Calculated properties

MgZn$_7$Se$_8$ (space group No. 216), Pt$_{\mathrm{Mg}}$ defect, ordered alloy
functional: DD-RSH-CAM
shortest Pt–Se separation, defect charge -2: 2.38 Å
off-center displacement of Pt (charge state -2): 1.05 Å